Calculated properties

According to r2SCAN meta-GGA, Ag3GdIr3LiO32S8 (C2) has a formation energy from the elements of -1.3 eV per atom.
According to r²SCAN+rVV10, Al7As7Ga6MoSSb6 (R3) has a cell volume per atom of 25 Å³ per atom.
According to RPA, on RPBE's structures, CoGa8Zr2 (001) (P4/mmm) (sites: 2) has a RPA adsorption energy of CO of -1.02 eV.
At the r2SCAN meta-GGA level, Al23GdO48Si5Zr (Pm) shows a formation energy from the elements of -3.2 eV per atom.
At the HSEsol level, LuMoS24Sc22Se24 (P1) shows a calculated band-gap energy of 1.3 eV.
According to r²SCAN+rVV10, Cd2HgSe3 (Cc) has a modulus of elasticity in shear of 14 GPa and a tensile modulus of 38 GPa.
At the HSEsol level, HgAl2O4 (Fd-3m) shows a calculated min. direct gap of 2.97 eV, a calculated Eg (with SOC) of 2.87 eV and a ρ of 7.18 g/cc.
At the r2SCAN meta-GGA level, Cs2Ge5La4Se7Th2 (P1) shows a calculated band-gap energy of 0.2 eV.